DFT results

According to rev-vdW-DF2, an ordered monolayer of the thiol C12H10S (R-SH → RS* + H*, R = biphenyl-4-yl, H* on a surface anion) on adsorbate-free Cu2O(111) (packing density 4.84 molecules/nm², 3 per supercell) (remark: not checked against measurements; a non-stoichiometric surface may be more stable; the molecules pull a cation off the surface, and may etch it) has a reaction energy per molecule relative to the uncoated surface and gas-phase molecules (negative = favorable) of -2.16 eV and a monolayer formation energy per unit area from the uncoated surface and the gas (negative if favourable) of -10.4 eV/nm².